AgMgF4 (P2_1/c), neutral V_Ag, 24-atom cell, from the pure elements
functional: PET-MAD-S 1.6 (machine-learned potential)
formation energy: 3.05 eV

Al8N7P (Cm), neutral V_N (site 1 of 7), 32-atom cell, from the pure elements
functional: DFT-HSE06
remark: doubtful: it includes the strain energy of another functional's geometry
formation energy: 5.55 eV